DFT results

SrAgO2 (space group C2/m), 600 K by r2SCAN meta-GGA => third-order anharmonic force in classically sampled thermal configurations as a percent of the harmonic force 29, four-phonon percentage of the total scattering rate of heat-carrying phonons 14, percentage of lattice thermal conductivity from wave-like tunnelling 11
K4HgSb2 (space group R-3m), 300 K by r2SCAN+rVV10 => third-order anharmonic force in classically sampled thermal configurations as a percent of the harmonic force 29, four-phonon percentage of the total scattering rate of heat-carrying phonons 15, percentage of lattice thermal conductivity from wave-like tunnelling 9
strontium dodecaaluminate (space group P63mc), 600 K by r2SCAN meta-GGA => third-order anharmonic force in classically sampled thermal configurations as a percent of the harmonic force 16, four-phonon percentage of the total scattering rate of heat-carrying phonons 9, percentage of lattice thermal conductivity from wave-like tunnelling 41
Mn2FeSbO6 (space group P21/c), 600 K by r2SCAN+U => third-order anharmonic force in classically sampled thermal configurations as a percent of the harmonic force 21, four-phonon percentage of the total scattering rate of heat-carrying phonons 30, percentage of lattice thermal conductivity from wave-like tunnelling 45
La3GaOS5 (space group Pnma), 600 K by r2SCAN meta-GGA => third-order anharmonic force in classically sampled thermal configurations as a percent of the harmonic force 23, four-phonon percentage of the total scattering rate of heat-carrying phonons 14, percentage of lattice thermal conductivity from wave-like tunnelling 31
Ti2FePtSb2 (space group I-42d), at 600 K by r2SCAN meta-GGA => third-order anharmonic force in classically sampled thermal configurations as a percent of the harmonic force 19, four-phonon percentage of the total scattering rate of heat-carrying phonons 6, percentage of lattice thermal conductivity from wave-like tunnelling 4
SrNi3(CO3)4 (space group R32), at 600 K by r2SCAN+U => third-order anharmonic force in classically sampled thermal configurations as a percent of the harmonic force 18, four-phonon percentage of the total scattering rate of heat-carrying phonons 47, percentage of lattice thermal conductivity from wave-like tunnelling 45
ZrGeO4 (space group I41/amd), at 600 K by r2SCAN meta-GGA => third-order anharmonic force in classically sampled thermal configurations as a percent of the harmonic force 19, four-phonon percentage of the total scattering rate of heat-carrying phonons 10, percentage of lattice thermal conductivity from wave-like tunnelling 11
Zn3MnFe8O16 (space group P-4m2), 600 K by r2SCAN+U => third-order anharmonic force in classically sampled thermal configurations as a percent of the harmonic force 24, four-phonon percentage of the total scattering rate of heat-carrying phonons 9, percentage of lattice thermal conductivity from wave-like tunnelling 9
spinel MgGa2O4 (space group Fd-3m), at 600 K by r2SCAN meta-GGA => third-order anharmonic force in classically sampled thermal configurations as a percent of the harmonic force 20, four-phonon percentage of the total scattering rate of heat-carrying phonons 6, percentage of lattice thermal conductivity from wave-like tunnelling 9
MnCrO3 (space group P-1), 300 K by r2SCAN+U => third-order anharmonic force in classically sampled thermal configurations as a percent of the harmonic force 14, four-phonon percentage of the total scattering rate of heat-carrying phonons 4, percentage of lattice thermal conductivity from wave-like tunnelling 1
AuAsS (space group Pca21), 600 K by r2SCAN+rVV10 => third-order anharmonic force in classically sampled thermal configurations as a percent of the harmonic force 23, four-phonon percentage of the total scattering rate of heat-carrying phonons 19, percentage of lattice thermal conductivity from wave-like tunnelling 1